At the HSE06 level, SrGeSe2 in Pmc21 shows a calculated band gap of 1.17 eV. According to HSE06, LaLi$_3$S$_3$ in #148 has a calculated band gap of 3.94 eV. According to HSE06 with spin-orbit coupling, Al8BiAs7 in F-43m has a calculated band gap of 0.95 eV. According to r2SCAN, KTaOCl4 in C2 has a calculated band gap of 3.45 eV. According to r2SCAN, Fe8Co2Ge in C2/m has a calculated band gap of 0.00 eV. According to HSE06, GaInCu$_2$S$_4$ in #121 has a calculated band gap of 1.47 eV. At the G0W0 with spin-orbit coupling level, Mg2NbN3 in C2/c shows a calculated band gap of 2.57 eV. At the HSE06 level, MnCuTeO$_6$ in #102 shows a calculated band gap of 1.09 eV. According to r2SCAN, Rb2Na(CO3)F in #5 has a calculated band gap of 4.43 eV. At the HSE06 level, SnAl$_4$O$_7$ in #31 shows a calculated band gap of 4.67 eV. According to HSE06 with spin-orbit coupling, Bi$_4$Ca$_8$H$_2$O in #139 has a calculated band gap of 0.78 eV. As measured, CaSiN2 (orthorhombic, Pbca) has an optical gap of 4.16 eV (powder, diffuse reflection spectrum). At the HSE06 level, CaSiN$_2$ in #64 shows a calculated band gap of 3.42 eV.